1. intermetallic Mn₄FeGa (space group Amm2): DFT (r2SCAN) cell volume per atom 13 Å³ per atom
2. CLaO (space group C2/m): DFT (r2SCAN) r2SCAN-calculated ε_inf 4.37
3. Ni7Si (space group Fm-3m): DFT (r2SCAN) cell volume per atom 10 Å³ per atom
4. NiAs-type ScTe (space group P63/mmc): phonons alone in PBEsol, at 300 K 300 K mean free path of conduction electrons 4.2 nm
5. yttrium indium oxide (Y₃InO₆) (space group R3̄): r2SCAN, of the electrons alone, at long wavelengths birefringence δ 0.020, index of refraction (n) 1.949
6. zirconium copper silicide (Zr₂CuSi₄) (space group Cmcm), (0 4 1) slab: DFT (r2SCAN) surface energy 1.7 J/m²
7. AsScTe(1 0 3) surface (space group Pnma): DFT (r2SCAN) surface energy 0.6 J/m²
8. rubidium palladium phosphide (Rb₂PdP₂) (space group Cmcm): ensemble Monte Carlo (on r2SCAN's valleys corrected by HSE06) (remark: with couplings borrowed from higher states) MC-simulated electron mobility μ_n along the applied field 11 cm² V⁻¹ s⁻¹, mean electron energy ⟨E⟩ (F = 100 kV/cm) 0.043 eV, average electron velocity over the first 50 nm at 100 kV/cm 0.11 10⁷ cm/s, v_drift (electrons, F = 100 kV/cm) 0.11 10⁷ cm/s